With r2SCAN, we obtain for N on Si's site at the perfect screw dislocation in SiC (F-43m) (Burgers vector 1/2⟨110⟩, line along ⟨110⟩, core structure: glide set, reconstructed with a double period, one defect per 12.3 Å of line) (remark: this method missed its lab check in Si; the core shifts or is rebuilt, so it depends on the defects' spacing) a defect–dislocation interaction energy, attraction counted as positive, Fermi energy 0.28 eV above the valence band edge of 3.09 eV and a defect–dislocation interaction energy, attraction counted as positive, Fermi energy 1.72 eV above the valence band edge of 3.32 eV.